We ran r2SCAN on a Zn atom (bonded to 4 O; 3.94 Å from the defect) at an O vacancy (charge +2; the missing O was bonded to 1 Ga and 2 Zn; nearest metals Zn at 2.2 Å, Ga at 2.5 Å, Zn at 2.8 Å, Ga at 3.1 Å and Ga at 3.5 Å) in InGaZnO$_4$ with an amorphous structure (remark: not checked against measurements; a learned potential made the glass; without the cell's charged background, about 0.2 eV higher per unit of positive charge; with the core hole its sign may differ) and found that its initial-state chemical shift of the Zn 1s binding energy from its mean in the defect-free film is -0.14 eV and its initial-state Zn 1s core-level binding energy shift relative to the same atom in the defect-free structure is -0.08 eV.
We ran r2SCAN on a Zn atom (bonded to 5 O; 3.84 Å from the defect) at an O vacancy (charge 0; the missing O was bonded to 4 Zn; nearest metals Zn at 1.6 Å, Zn at 1.7 Å, Zn at 1.8 Å, Zn at 1.9 Å and Zn at 2.7 Å) in amorphous mixed oxide of indium, gallium and zinc in the atomic proportions 1:3:6 (remark: not checked against measurements; a learned potential made the glass; with the core hole its sign may differ) and found that its initial-state chemical shift of the Zn 1s binding energy from its mean in the defect-free film is 0.02 eV and its initial-state Zn 1s core-level binding energy shift relative to the same atom in the defect-free structure is 0.03 eV.